Calculated properties

Ni<sub>3</sub>Sb (Pm-3m) / HSE06 / computed band gap 0.0 eV
In2CO (I-42d) / r2SCAN / volume 16 Å³/atom
Co<sub>3</sub>Si (P6<sub>3</sub>/mmc) / TM / volume 10 Å³/atom
ZrNiCuAl (F-43m), (001) biaxial strain, ε<sub>∥</sub> = +1.5%, ε<sub>⊥</sub> = 0 / r2SCAN (remark: without LO-TO splitting) / highest zone-center phonon 273 cm-1
Cs6OTe2 (P-3m1) / r²SCAN+D3(BJ)-ATM / volume 42 Å³/atom
Al2GaInP4 (Amm2) / PBEsol / volume 21 Å³/atom
Cs<sub>2</sub>SCl<sub>6</sub> (Fm-3m) / WC / volume 29 Å³/atom
CsVS<sub>2</sub> (C2/c), uniaxial [010] strain of -3% / PBEsol / lowest optical phonon at the zone centre (negative if imaginary) 44.99 cm⁻¹
LuSc4 (I4/mmm) / HSE06 / density of states within about 0.4 eV of the Fermi level 1.431 states/eV per atom / highest zone-centre vibration of the computed cell 206.9 cm⁻¹
Sc<sub>3</sub>InBi<sub>2</sub>O<sub>4</sub> (Amm2) / r²SCAN+rVV10 / volume 18 Å³/atom
rutile OsO<sub>2</sub>, shear strain of +5.4% between the [110] and [001] directions / optB86b-vdW / density of states within about 0.2 eV of the Fermi level 0.533 states/eV per atom / energy relative to the unstrained cell 10.07 meV/atom / shear stress 5.489 GPa
In<sub>3</sub>AsSb<sub>2</sub> (P3m1) / BLYP / computed band gap 0.0 eV